KLaSe4 (P4/nbm, tetragonal) was studied in DFT (PBE), where its enthalpy of formation equals -1.2 eV per atom. Within r2SCAN meta-GGA, Li2CrMoS4 (P2/m, monoclinic) is found to have an enthalpy of formation of -1.1 eV per atom. Within r2SCAN meta-GGA, K2La2MnTe5 (Cm, monoclinic) is found to have an enthalpy of formation of -1.5 eV per atom. Within r2SCAN meta-GGA, Y3ScO6 (R-3) is found to have an enthalpy of formation of -3.9 eV per atom. Within r2SCAN meta-GGA, LaAuAl (P-6m2, hexagonal) is found to have an enthalpy of formation of -0.8 eV per atom. KAgFeSe2 (Cccm) was studied in r2SCAN meta-GGA, where its enthalpy of formation equals -0.7 eV per atom. Within r²SCAN+U, LiZnVF7 (P-1, triclinic) is found to have an enthalpy of formation of -2.9 eV per atom. SrPt3Cu2 (Cmmm, orthorhombic) was studied in r2SCAN meta-GGA, where its enthalpy of formation equals -0.5 eV per atom. Within r2SCAN meta-GGA, Li3AuSe2 (Ibam, orthorhombic) is found to have an enthalpy of formation of -1.1 eV per atom. Within r2SCAN meta-GGA, NiPtO2(OH)2 (Fdd2, orthorhombic) is found to have an enthalpy of formation of -1.0 eV per atom. Within r2SCAN meta-GGA, Zr2Ta2B15 (P-6m2) is found to have an enthalpy of formation of -0.4 eV per atom. Ba2LaTaO6 (Fm-3m, cubic) was studied in DFT (PBEsol), where its enthalpy of formation equals -3.1 eV per atom. Within r2SCAN meta-GGA, BeCN2 (P4_2/mmc, tetragonal) is found to have an enthalpy of formation of -0.5 eV per atom. Within DFT (PBE), half-Heusler HfRhAs is found to have an enthalpy of formation of -0.9 eV per atom. Within r2SCAN meta-GGA, ZrTaC2 (P63/mmc) is found to have an enthalpy of formation of -0.8 eV per atom. CoO2 (cobalt(IV) oxide) (I-42d, tetragonal) was studied in r²SCAN+U, where its enthalpy of formation equals -0.6 eV per atom. Within r2SCAN meta-GGA, NbFe4Si2 (P4_2/mnm, tetragonal) is found to have an enthalpy of formation of -0.2 eV per atom. LaGdAu (I4mm, tetragonal) was studied in r2SCAN meta-GGA, where its enthalpy of formation equals -0.6 eV per atom. Within r2SCAN meta-GGA, TiFe3 (Fm-3m, cubic) is found to have an enthalpy of formation of -0.1 eV per atom. Within HSE06+D3, K4NbS2F3 (R3m) is found to have an enthalpy of formation of -2.3 eV per atom. CrWCl6 (P-62m) was studied in r²SCAN+U+rVV10, where its enthalpy of formation equals -1.2 eV per atom. ThPdSn (P6_3mc, hexagonal) was studied in r2SCAN meta-GGA, where its enthalpy of formation equals -0.9 eV per atom. Within DFT (PBE), Li2FeNbO6 (R3) is found to have an enthalpy of formation of -1.9 eV per atom. FeTiO3 (ferrous titanate) (Cm, monoclinic) was studied in r²SCAN+U, where its enthalpy of formation equals -2.5 eV per atom. Measurements on FeTiO3 (ilmenite, R-3) find a formation enthalpy of -1232 kJ/mol (298 K). Within HSE06 hybrid DFT, Tl2ZnF4 (I4/mmm, tetragonal) is found to have an enthalpy of formation of -2.1 eV per atom. Within r2SCAN meta-GGA, LuBiF6 (Fm-3m, cubic) is found to have an enthalpy of formation of -3.4 eV per atom. Within DFT (PBE), Ti2CN (R-3m) is found to have an enthalpy of formation of -1.3 eV per atom. Within r²SCAN+rVV10, Hf5Sn2Te2S10 (C2/m, monoclinic) is found to have an enthalpy of formation of -1.4 eV per atom. Within r2SCAN meta-GGA, CsAgS (P213) is found to have an enthalpy of formation of -0.8 eV per atom. BaFe2O4 (barium monoferrite) (P31m, trigonal) was studied in r²SCAN+U, where its enthalpy of formation equals -2.2 eV per atom. CsSrBr3 (cesium strontium bromide) (Cmcm, orthorhombic) was studied in r2SCAN meta-GGA, where its enthalpy of formation equals -2.3 eV per atom. ZrPtSn (F-43m, cubic) was studied in DFT (PBE), where its enthalpy of formation equals -1.0 eV per atom.